{"formula": "BH2OC(CF3)(CHC(CF3)(O)) adsorbed on Ir(111)", "xc": "rev-vdW-DF2", "remark": "a bond is so stretched that an adsorbate may be little more than its pieces; some starts fell apart, so it may be short-lived", "smallest bond length between B of the adsorbate and Ir of the surface [Å]": 2.14, "smallest bond length between H of the adsorbate and Ir of the surface [Å]": 1.66, "smallest bond length between O of the adsorbate and Ir of the surface [Å]": 2.03, "smallest bond length between C of the adsorbate and Ir of the surface [Å]": 2.09, "adsorbate B–H bond length [Å]": 1.21, "adsorbate B–O bond length [Å]": 1.49}
{"formula": "an isolated pair of neutral Mo and Pb atoms", "case": "lowest electronic state found, classical scattering by the repulsive part of the potential, by centre-of-mass energy", "xc": "scalar-relativistic r²SCAN", "remark": "not checked against measurements", "momentum-transport cross section for collisions at 100 eV [Å²]": 5.78, "momentum-transport cross section for collisions at 300 eV [Å²]": 3.67, "momentum-transport cross section for collisions at 1000 eV [Å²]": 2.10, "momentum-transport cross section for collisions at 3000 eV [Å²]": 1.17}
{"formula": "clean (010)-oriented NiSi surface (Pnma convention, b shorter than a and c)", "case": "Cl atom (bonded to Si of the surface; one of 2 alike) of reacted WCl6 (split into Cl4W (on Ni and Si) and 2 × Cl (on Si)), adsorbed at an areal density of 0.89/nm²", "xc": "PBEsol ΔSCF on r²SCAN+rVV10 geometries", "remark": "its lab check passed, but had no case like this; the thin slab distorts; the surface is metastable, as it has a lower form; other products may be lower", "Cl 2p3/2 binding energy (referenced to the Fermi level, calibrated to one measured line) [eV]": 198.56}
{"formula": "InCl3 + SiH2Cl2 → In(SiHCl2)Cl2 + HCl (silylation, gas phase)", "xc": "ωB97X-D3(BJ)", "R_In–Cl (reacting bond in reactant 1) [Å]": 2.28, "Mayer bond order of the reacting In-Cl bond in the first reactant": 1.06, "net charge on the In atom in reactant 1 by Hirshfeld partitioning [e]": 0.67, "reacting H-Si bond distance in reactant 2 [Å]": 1.47, "Mayer bond order of the reacting H-Si bond in the second reactant": 0.94}